Computed values

At the HSE06 level, Sc6Zr3SO2 [C2/m] shows a mean density of states in a window of roughly ±0.4 eV centred on EF of 0.603 states/eV per atom, a Voigt–Reuss–Hill shear modulus of 48.38 GPa, an E_Hill of 124.3 GPa, a frequency of the highest optical mode at Γ in the computed cell of 450.9 cm-1, a ν_VRH of 0.284 and a speed of sound (longitudinal, polycrystalline) of 6.027 km/s. According to vdW-DF3-opt2, Mg7CuPb4 [Fd-3m] (pair in the far arrangement) (remark: doubtful: it includes the strain energy of another functional's geometry) has a binding energy Eb of the defect pair (negative for attraction) of 0.053 eV. At the r²SCAN level, the TiAlV2C4 (010) surface [C2/m] (film 5.9 angstroms in thickness) shows a computed band gap of 0.00 eV. At the r²SCAN level, Mg6CuGaO8 [P4/mmm] shows a lattice parameter a of 4.205 angstrom and a cell length c of 8.561 angstrom. At the HSE06 level, the BaScAuSe3 (010) surface [P2_1/m] (film 8.1 angstroms in thickness) shows a computed minimum direct band gap of 2.544 eV. According to HSE06, the (100) surface of CrRh8 [I4/mmm] (8.0 Å film) (remark: doubtful: it includes the strain energy of another functional's geometry) has a specific surface energy of 2.62 J/m^2. At the PBEsol level, lead incorporated on the tin sublattice (Pb_Sn) in LaAg2Sn [P6_3/mmc] (site fraction 1/8) shows a substitutional energy of 0.49 eV. According to r²SCAN, Rh2MoWO10 [Pmm2] has a cell volume per atom of 11.3 Å³/atom. According to LDA, the Pd3AsSe (100) surface [C2/m] (film 15.3 angstroms in thickness) (remark: doubtful: it includes the strain energy of another functional's geometry) has a specific surface energy of 0.70 J/m^2. At the r²SCAN level, Ti3Ni [P4/mmm] shows a cell volume per atom of 15.1 Å³/atom. According to SG4, La substituting for Ba in Ba2WInO6 [Fm-3m] (1 in 8) (remark: doubtful: it includes the strain energy of another functional's geometry) has a substitutional energy of 0.60 eV. At the PET-OMAD-S (machine-learned potential) level, CaScCu2Ga2 [P-3m1] shows a cell volume per atom of 18.1 Å³/atom. At the HSE06 level, tin incorporated on the germanium sublattice (Sn_Ge) in Y3CuGeSe7 [P6_3] (site fraction 1/4) shows a lattice parameter a of 10.24 angstrom, a cell length c of 6.225 angstrom, an avg. dopant–NN distance (4 neighbors) of 2.513 angstrom and a ΔV_atom/V_atom of 1.160 %. At the PBEsol level, neutral aluminum on the rhodium site (Al_Rh) in RhPdCuAl [F-43m] (32-atom supercell, elemental reference states) shows a ΔEf of 0.88 eV. At the r2SCAN+D3(BJ)-ATM level, silicon incorporated on the aluminum sublattice (Si_Al) (site 4 of 4) in Ga4Al4P7As [R3m] (site fraction 1/12) (remark: doubtful) shows a total magnetic moment per cell of 0.125 μB and a maximum local spin moment of 0.017 μB. At the HSE06 level, a (101) film of La3Ti2N6 (slab thickness of about 8 Å, surface indexed in the ordered cell) shows a computed band gap of 0.00 eV. According to HISS, gallium incorporated on the aluminum sublattice (Ga_Al) (4-fold site) in In4Al2N5As [Cm] (site fraction 1/6) has a mean density of states in a window of roughly ±0.4 eV centred on EF of 0.037 states/eV per atom. At the HSE06 level, a sheet of SnGeS2Se2 [P2_1/m] (thickness of 4 layers) (remark: doubtful) shows a me* of 0.32 m0. At the HSE06 level, the (100) surface of CsBr2 [I4/mmm] (12.2 Å film) shows an EA of 3.30 eV. At the r2SCAN+D3(BJ) level, Nb substituting for Mo (site 2 of 3) in WMo3S7Te [Pm] (1 in 12) shows a lattice parameter a of 5.572 angstrom, a lattice constant b of 3.229 angstrom, a cell length c of 12.62 angstrom, an avg. dopant–NN distance (6 neighbors) of 2.495 angstrom and a ΔV_atom/V_atom of 0.113 %. At the r2SCAN+SOC level, Sr substituting for Ca in CaCu2O3 [Pmmn] (1 in 8) shows a mean density of states in a window of roughly ±0.4 eV centred on EF of 0.267 states/eV per atom. At the WC level, Sr substituting for Mg in MgW2O6 [Pmn21] (1 in 4) (remark: doubtful: it includes the strain energy of another functional's geometry) shows a substitutional energy of -1.63 eV. At the HSE06 level, BaIn2S2Se2 [Cccm] shows a computed largest Eg near the Fermi energy of 2.997 eV and a computed energy gap between occupied and unoccupied states of 2.997 eV. According to SevenNet-0 (machine-learned potential), As substituting for O in anatase TiO2 [I41/amd] (1 in 20) has a substitutional energy of 7.09 eV.